| formula | space group | system | functional | remark | result |
|---|---|---|---|---|---|
| zinc blende Ge<sub>0.5</sub>Si<sub>0.5</sub> | F-43m, no. 216 | W on the Ge site, ordered supercell, q = 0, 2 unpaired spins, defect density 1e20 cm⁻³ | HSE06 (partly with r2SCAN force constants) + T-matrix and Boltzmann transport | the same calculation in r2SCAN missed its lab check; leaves out scattering by the defect's spin or reorientation; from a small supercell, whose images affect the defect strongly; the real, disordered material conducts heat much less well | relative lowering of the 300 K lattice thermal conductivity 68 %; extra thermal resistivity at T = 300 K 16 m K/kW |
| 4H-silicon carbide | - | Fe on the Si site, 4H, Si(h) site, neutral defects at 1×10²⁰ cm⁻³, directionally averaged | r2SCAN + T-matrix and Boltzmann transport | this method missed its lab check | relative lowering of the 300 K lattice thermal conductivity 42 %; extra thermal resistivity at T = 300 K 1.7 m K/kW |
| carbon | Fd-3m, no. 227 | Au on a lattice site, defect charge -1, spin moment 2 μ<sub>B</sub>, concentration 1·10²⁰ cm⁻³, neglecting scattering by free electrons and holes | HSE06 (partly with r2SCAN force constants) + T-matrix and Boltzmann transport | the same calculation in r2SCAN missed its lab check on dopants that give free carriers; leaves out scattering by the defect's spin or reorientation; rough, as its spin state depends on the k-points | relative lowering of the 300 K lattice thermal conductivity 88 %; extra thermal resistivity at T = 300 K 2.9 m K/kW |
| beta-silicon nitride | P6<sub>3</sub>/m, no. 176 | Cr on the Si site, neutral defect with 2 unpaired electrons, concentration 1 × 10²⁰ cm⁻³, directionally averaged | r2SCAN + T-matrix and Boltzmann transport | this method missed its lab check; leaves out scattering by the defect's spin or reorientation; this method makes the pure crystal's conductivity far too high; a defect's relative effect may be much too large | relative lowering of the 300 K lattice thermal conductivity 48 % |
| indium gallium zinc oxide | R3m, no. 160 | O vacancy, ordered model, O site with 1 Ga and 3 In neighbors, q = +2, defect density 1e20 cm⁻³, without phonon-carrier scattering, isotropic average | r2SCAN + T-matrix and Boltzmann transport | this method missed its lab check on dopants that give free carriers; the defect's scattering is probably a little low; the real, disordered material conducts heat much less well; probably a little high, from the phonon mesh; a lower structure may have been missed; this charge state may not be the stable one | relative lowering of the 300 K lattice thermal conductivity 16 %; extra thermal resistivity at T = 300 K 7.9 m K/kW |
| 2H-aluminum nitride | - | Fe on the Al site, charge state +1, 4 unpaired electrons, free-carrier scattering neglected, defect concentration 1 × 10²⁰ cm⁻³, directionally averaged | HSE06 (partly with r2SCAN force constants) + T-matrix and Boltzmann transport | the same calculation in r2SCAN missed its lab check on dopants that give free carriers; the defect's scattering is probably a little low; leaves out scattering by the defect's spin or reorientation | relative lowering of the 300 K lattice thermal conductivity 53 %; extra thermal resistivity at T = 300 K 3.3 m K/kW |
| diamond cubic silicon | Fd-3m, no. 227 | B interstitial defect, charge state +1, free-carrier scattering neglected, defect concentration 1 × 10²⁰ cm⁻³ | PBEsol (partly with r2SCAN force constants) + T-matrix and Boltzmann transport | the same calculation in r2SCAN missed its lab check on dopants that give free carriers; from a small supercell, whose images affect the defect strongly | relative lowering of the 300 K lattice thermal conductivity 28 %; extra thermal resistivity at T = 300 K 2.9 m K/kW |
| α-Al2O3 | R-3c | Fe on Al's site, neutral, 5 unpaired electrons, 1e20 defects/cm³, averaged over directions | PBEsol (partly with r2SCAN force constants) + T-matrix and Boltzmann transport | the same calculation in r2SCAN missed its lab check; leaves out scattering by the defect's spin or reorientation | relative lowering of the 300 K lattice thermal conductivity 13 %; extra thermal resistivity at T = 300 K 4.2 m K/kW |
| ZB gallium arsenide | - | Cu interstitial defect, charge state +1, free-carrier scattering neglected, defect concentration 1 × 10²⁰ cm⁻³ | HSE06 (partly with r2SCAN force constants) + T-matrix and Boltzmann transport | the same calculation in r2SCAN missed its lab check on dopants that give free carriers; the defect's scattering is probably a little low; rough, as it relaxed to another structure than r2SCAN's; that move may be an artifact of one k-point | relative lowering of the 300 K lattice thermal conductivity 49 %; extra thermal resistivity at T = 300 K 21 m K/kW |
| zinc-blende AlAs | F-43m | interstitial O, neutral, 1e20 defects/cm³ | r2SCAN + T-matrix and Boltzmann transport | this method missed its lab check; rough, as an atom is too loosely held to be harmonic | relative lowering of the 300 K lattice thermal conductivity 55 %; extra thermal resistivity at T = 300 K 12 m K/kW |
| zinc blende boron phosphide | F-43m, no. 216 | Mo on the B site, charge state -1, free-carrier scattering neglected, defect concentration 1 × 10²⁰ cm⁻³ | PBEsol (partly with r2SCAN force constants) + T-matrix and Boltzmann transport | the same calculation in r2SCAN missed its lab check on dopants that give free carriers; from a small supercell, whose images affect the defect strongly | relative lowering of the 300 K lattice thermal conductivity 73 %; extra thermal resistivity at T = 300 K 5.4 m K/kW |
| zinc blende gallium antimonide | - | Si on the Sb site, charge state -1, free-carrier scattering neglected, defect concentration 1 × 10²⁰ cm⁻³ | HSE06 (partly with r2SCAN force constants) + T-matrix and Boltzmann transport | the same calculation in r2SCAN missed its lab check on dopants that give free carriers; the defect's scattering is probably a little low | relative lowering of the 300 K lattice thermal conductivity 27 %; extra thermal resistivity at T = 300 K 9.1 m K/kW |
| wurtzite gallium nitride | P6<sub>3</sub>mc, no. 186 | B interstitial defect, +3 charge state, 1 × 10²⁰ defects per cm³, excluding scattering by free carriers, isotropic average | HSE06 (partly with r2SCAN force constants) + T-matrix and Boltzmann transport | the same calculation in r2SCAN missed its lab check on dopants that give free carriers; the defect's scattering is probably a little low; from a small supercell, whose images affect the defect strongly | relative lowering of the 300 K lattice thermal conductivity 71 %; extra thermal resistivity at T = 300 K 10 m K/kW |
| zinc blende indium phosphide | F-43m, no. 216 | C on the P site, charge state -1, free-carrier scattering neglected, defect concentration 1 × 10²⁰ cm⁻³ | r2SCAN + T-matrix and Boltzmann transport | this method missed its lab check on dopants that give free carriers; the defect's scattering is probably a little low | relative lowering of the 300 K lattice thermal conductivity 36 %; extra thermal resistivity at T = 300 K 8.8 m K/kW |
| monoclinic hafnia | - | C on the O site, O site with CN = 3, charge q = +4, C off-site after optimization, akin to a close interstitial–vacancy pair, carrier scattering excluded, defect conc. 1E20/cm³, directional avg. | r2SCAN + T-matrix and Boltzmann transport | this method missed its lab check on dopants that give free carriers; the defect's scattering is probably a little low; the host's anharmonic force constants fit less well than usual | relative lowering of the 300 K lattice thermal conductivity 31 %; extra thermal resistivity at T = 300 K 34 m K/kW |
| beta-gallium(III) oxide | C2/m, no. 12 | Hf on the Ga site, octahedrally coordinated Ga site, q = +1, defect density 1e20 cm⁻³, without phonon-carrier scattering, orientation-averaged | HSE06 (partly with r2SCAN force constants) + T-matrix and Boltzmann transport | the same calculation in r2SCAN missed its lab check on dopants that give free carriers; the defect's scattering is probably a little low; probably a little high, from the phonon mesh | relative lowering of the 300 K lattice thermal conductivity 19 %; extra thermal resistivity at T = 300 K 14 m K/kW |
| zinc blende gallium phosphide | - | B on the P site, charge state -2, free-carrier scattering neglected, defect concentration 1 × 10²⁰ cm⁻³ | HSE06 (partly with r2SCAN force constants) + T-matrix and Boltzmann transport | the same calculation in r2SCAN missed its lab check on dopants that give free carriers; the defect's scattering is probably a little low | relative lowering of the 300 K lattice thermal conductivity 22 %; extra thermal resistivity at T = 300 K 2.5 m K/kW |
| wurtzite ZnO | P63mc | Au on Zn's site, charge -1, Au relaxed off the site, no free-carrier scattering, 1e20 defects/cm³, averaged over directions | PBEsol (partly with r2SCAN force constants) + T-matrix and Boltzmann transport | the same calculation in r2SCAN missed its lab check on dopants that give free carriers; the defect's scattering is probably a little low | relative lowering of the 300 K lattice thermal conductivity 51 %; extra thermal resistivity at T = 300 K 23 m K/kW |
| rock salt magnesium oxide | - | As interstitial defect, charge state +3, free-carrier scattering neglected, defect concentration 1 × 10²⁰ cm⁻³ | PBEsol (partly with r2SCAN force constants) + T-matrix and Boltzmann transport | the same calculation in r2SCAN missed its lab check on dopants that give free carriers; the defect's scattering is probably a little low | relative lowering of the 300 K lattice thermal conductivity 47 %; extra thermal resistivity at T = 300 K 16 m K/kW |
| argutite (germania) | - | Ge vacancy, -4 charge state, 1 × 10²⁰ defects per cm³, excluding scattering by free carriers, isotropic average | HSE06 (partly with r2SCAN force constants) + T-matrix and Boltzmann transport | the same calculation in r2SCAN missed its lab check on dopants that give free carriers; the defect's scattering is probably a little low; the change in the bonds probably reaches beyond the atoms calculated; a lower structure may have been missed; this charge state may not be the stable one | relative lowering of the 300 K lattice thermal conductivity 34 %; extra thermal resistivity at T = 300 K 10 m K/kW |
| c-boron nitride | - | Si interstitial defect, N<sub>defect</sub> = 1E+20 cm-3, zero defect charge | HSE06 (partly with r2SCAN force constants) + T-matrix and Boltzmann transport | the same calculation in r2SCAN missed its lab check; from a small supercell, whose images affect the defect strongly | relative lowering of the 300 K lattice thermal conductivity 73 %; extra thermal resistivity at T = 300 K 3.0 m K/kW |
| zinc blende aluminum antimonide | - | As on the Sb site, N<sub>defect</sub> = 1E+20 cm-3, zero defect charge | HSE06 (partly with r2SCAN force constants) + T-matrix and Boltzmann transport | the same calculation in r2SCAN missed its lab check | relative lowering of the 300 K lattice thermal conductivity 39 %; extra thermal resistivity at T = 300 K 9.4 m K/kW |
| monoclinic zirconium dioxide | - | F on the O site, orientation average for 1×10²⁰ defects per cm³ of charge +1 on 3-coordinated O sites, excluding phonon scattering by free carriers | r2SCAN + T-matrix and Boltzmann transport | this method missed its lab check on dopants that give free carriers; the defect's scattering is probably a little low; the host's anharmonic force constants fit less well than usual | relative lowering of the 300 K lattice thermal conductivity 3.3 %; extra thermal resistivity at T = 300 K 3.2 m K/kW |
| bixbyite indium(III) oxide | - | As interstitial defect, charge state +3, free-carrier scattering neglected, defect concentration 1 × 10²⁰ cm⁻³ | HSE06 (partly with r2SCAN force constants) + T-matrix and Boltzmann transport | the same calculation in r2SCAN missed its lab check on dopants that give free carriers; the defect's scattering is probably a little low; rough, as an atom is too loosely held to be harmonic | relative lowering of the 300 K lattice thermal conductivity 59 %; extra thermal resistivity at T = 300 K 110 m K/kW |
| wurtzite beryllium oxide | P6<sub>3</sub>mc, no. 186 | Ge on the Be site, charge state 0, defect concentration 1×10²⁰ cm⁻³, orientational average | HSE06 (partly with r2SCAN force constants) + T-matrix and Boltzmann transport | the same calculation in r2SCAN missed its lab check | relative lowering of the 300 K lattice thermal conductivity 67 %; extra thermal resistivity at T = 300 K 5.4 m K/kW |
| cubic boron arsenide | - | Sb on the B site, defect charge +1, spin moment 1 μ<sub>B</sub>, 1×10²⁰ defects per cm³, phonon-electron scattering not included | r2SCAN + T-matrix and Boltzmann transport | this method missed its lab check on dopants that give free carriers; leaves out scattering by the defect's spin or reorientation | relative lowering of the 300 K lattice thermal conductivity 92 %; extra thermal resistivity at T = 300 K 8.4 m K/kW |